Computed values

We ran optB88-vdW//rev-vdW-DF2 on F* + SiH4* → HF* + SiH3* on Ru/Si-terminated CsCl-type RuSi(110) (remark: not checked against measurements) and found that its reaction energy with each species adsorbed separately is 0.97 eV.
When the reaction [CH3O3S]* + Ru(tmm)(CO)3 → [CH3O3S]Ru(tmm)(CO)2* + CO (Ru(tmm)(CO)3 = tricarbonyl(trimethylenemethane)ruthenium) at a full inhibitor layer of methanesulfonic acid (bound by MeSO3H + OH* → CH3SO3* + H2O; 3.4 per nm²) on a-SiO2 slab with 4.1 surface OH per nm² (simulation cell cross-section 1.45 nm²) is calculated with r2SCAN+rVV10 (remark: not checked against measurements; one patch of a glass that a learned potential made; the slab has a lower form), the reaction energy from the separated reactants to the adsorbed products is 1.34 eV and the net reaction energy with reactants and products at infinite separation is 1.49 eV.
We ran HSE06-D3(BJ)//r2SCAN+rVV10 on the reaction SiCl3* + H* → SiCl2* + HCl(g) (elimination from an adsorbed fragment; the group's Cl leaves with the other site's H, and its Si atom bonds to that site) at two bonded surface atoms (Si-SiCl3 and Si-H) on silicon (110) passivated with hydrogen except at the sites involved (slab area 1.25 nm² per cell) (remark: not checked against measurements) and found that its reaction energy ΔE with the products at infinite separation is 2.48 eV, its reaction energy (to the adsorbed products, before desorption) is 2.28 eV and its volatile by-product desorption energy is 0.20 eV.
When the reaction [CHO2]* + MoCl5 → Cl* + [CHO2]MoCl4 at a full inhibitor layer of HCOOH (bound by HCOOH + NH2* → CHO2* + NH3; 4.3 per nm²), less one molecule per cell, on a-Si3N4 with 4.3 NH2/nm² and 4.3 NH/nm² (simulation cell cross-section 1.16 nm²) is calculated with optB88-vdW//r2SCAN+rVV10 (remark: not checked against measurements; its edge-sharing tetrahedra may be unusually reactive; one patch of a glass that a learned potential made; the slab has a lower form), the reaction energy from the separated reactants to the adsorbed products is -0.30 eV.
When the etch step *RuO + *O → RuO2(g) (the Ru is an adatom, and takes O from the terrace) on Ru(0001) with its terrace covered by 4.0 O per nm² (1.01 nm^2 surface supercell) is calculated with rev-vdW-DF2//r2SCAN+rVV10 (remark: not checked against measurements; a structure isn't fully relaxed; its electronic state is in doubt; the open-shell product is less sure), the overall reaction energy to the desorbed products is 4.37 eV, the ΔE_des of the gaseous product is 4.19 eV and the product desorption energy, starting from its lowest-energy adsorption mode found is 4.85 eV.
We ran RPBE//rev-vdW-DF2 on Cl abstraction from adsorbed cyclo[CH(SiCl2)CHCHCHCH] giving adsorbed cyclo[CH(SiCl)CHCHCHCH] and adsorbed Cl on Si-terminated C54-TiSi2(111) (remark: not checked against measurements) and found that its reaction energy with each species adsorbed separately is 0.00 eV.
We ran optB88-vdW//rev-vdW-DF2 on the reaction CHCO* → CHC* + O* on W(110) (remark: not checked against measurements) and found that its reaction energy with each species adsorbed separately is -2.06 eV.
When TiNCl2* decomposition to TiCl2* + N* on the mixed N–Ti termination of TiN(100) is calculated with rev-vdW-DF2 (remark: this method puts whole depositions too far uphill), the reaction energy with each species adsorbed separately is 2.67 eV.